Computed values

KFePtO4 (Pnma)
functional: r2SCAN+U
shear modulus: 37 GPa
Young's modulus: 91 GPa

Bi28K4Sn11Sr28 (P222, orthorhombic)
functional: r2SCAN+rVV10
shear modulus: 13 GPa
Young's modulus: 33 GPa

Mg10N (P-3m1, trigonal)
functional: r2SCAN
shear modulus: 28 GPa
Young's modulus: 70 GPa

MgS (P6_3/mmc, hexagonal)
functional: r2SCAN+rVV10
shear modulus: 23 GPa
Young's modulus: 62 GPa

Co4LuY (Immm, orthorhombic)
functional: r2SCAN
shear modulus: 51 GPa
Young's modulus: 132 GPa

BGdO5Si (P3_1, trigonal)
functional: r2SCAN
shear modulus: 84 GPa
Young's modulus: 216 GPa

AsCo3Ni4Si13 (R3, rhombohedral)
functional: r2SCAN
shear modulus: 78 GPa
Young's modulus: 204 GPa

CeO4Sr2 (Pnma, orthorhombic)
functional: r2SCAN
shear modulus: 30 GPa
Young's modulus: 71 GPa

FeNi7 (Fm-3m, cubic)
functional: r2SCAN
shear modulus: 105 GPa
Young's modulus: 271 GPa

Ni2AlSi3 (P-4m2)
functional: r2SCAN
shear modulus: 87 GPa
Young's modulus: 223 GPa

Ba11CdTe4O24 (I41/a)
functional: r2SCAN+rVV10
shear modulus: 44 GPa
Young's modulus: 116 GPa

AsSSc (Pnma, orthorhombic)
functional: r2SCAN
shear modulus: 40 GPa
Young's modulus: 97 GPa